compound & symmetry & theory & remark & pitch length of the magnetic spiral [Å] & angular deviation δθ from collinearity for the nearest twisted spin pair in the magnetic spiral [deg] & twist rate of the spin spiral [° per nm] \\
\hline
Mn2SiO6 & Pbcn & r²SCAN+U & with a gain too small to trust & 14 & 48 & 259 \\
iron titanium oxide (Fe$_8$Ti$_3$O$_{18}$) & C2/m & r²SCAN+U & - & 8 & 47 & 436 \\
silver manganese tin telluride (Ag$_2$MnSnTe$_4$) & I$\bar{4}$2m & r²SCAN+rVV10 & with a gain too small to trust & 14 & 13 & 264 \\